Simulation summary

According to DFT (PBEsol), AlGaN2 (P3m1, #156) (P3m1-ordered, unlike-pair fraction 50%) has an E_rel (reference: P3m1 ordering, 25% unlike pairs) of 1.445 meV atom⁻¹.
At the vdW-DF3-opt1 level, C5MoSi2Ti2 (P3m1, #156) (P3m1-ordered, unlike-pair fraction 0%) (remark: doubtful: it includes the strain energy of another functional's geometry) shows an E_rel (reference: P3m1 ordering, 25% unlike pairs) of 29.01 meV atom⁻¹.
At the PET-OMat-S (machine-learned potential) level, Cd5Hg3S8 (P3m1, #156) (P3m1-ordered, unlike-pair fraction 12%) shows an E_rel (reference: P3m1 ordering, 25% unlike pairs) of -0.536 meV atom⁻¹.
At the HISS+SOC level, Ga2PSb (P3m1, #156) (P3m1-ordered, unlike-pair fraction 38%) (remark: doubtful: it includes the strain energy of another functional's geometry) shows an E_rel (reference: P3m1 ordering, 25% unlike pairs) of 2.045 meV atom⁻¹.
At the LAK level, In2NP (P3m1, #156) (P3m1-ordered, unlike-pair fraction 12%) (remark: doubtful: it includes the strain energy of another functional's geometry) shows an E_rel (reference: P3m1 ordering, 25% unlike pairs) of -10.46 meV atom⁻¹.